Calculated properties

When the point defect Sr$_{\mathrm{Hf}}$ in baddeleyite-type HfO$_{2}$ is calculated with hybrid DFT (HSE06), the total magnetization for charge state q = -2 is 0 Bohr magnetons.